crystal & space group & method & Ga$_{4}$TeSeS$_{2}$–In$_{4}$TeSeS$_{2}$ mixing energy (Cm endmembers as reference) [meV/atom] \\
\hline
In2Ga2TeSeS2 & Cm & LDA & 5.506 \\